{"compound": "rock-salt NbC", "system": "(111) biaxial strain, ε∥ = -4.5%, ε⊥ = 0", "method": "MACE-MPA-0 (machine-learned potential)", "lowest ω_opt(Γ) (< 0 if imaginary) [1/cm]": 537.0}
{"compound": "S1 Se1 W1", "system": "sheet, ε_biax = -0.8% in plane", "method": "CHGNet 0.3.0 (machine-learned potential)", "lowest ω_opt(Γ) (< 0 if imaginary) [1/cm]": 156.2}